1. triclinic BeHPO4·2H2O (space group P1): r2SCAN+rVV10 ρ_calc 2.23 g/cm3, signed distance to the hull of all other phases (positive above) 6 meV/atom, cohesive energy (E_coh) 4.54 eV/atom
2. monoclinic Rh3PtBi2Sb2 (space group Pm), spin-restricted: r2SCAN meta-GGA ΔH_f -0.36 eV/atom
3. Mg2PbN (space group P63/mmc): r2SCAN meta-GGA elastic shear modulus 24 GPa, elastic modulus 65 GPa
4. monoclinic TiPO3F3 (space group P21/c): r2SCAN+rVV10 ρ_calc 2.88 g/cm3, signed distance to the hull of all other phases (positive above) 17 meV/atom, cohesive energy (E_coh) 5.53 eV/atom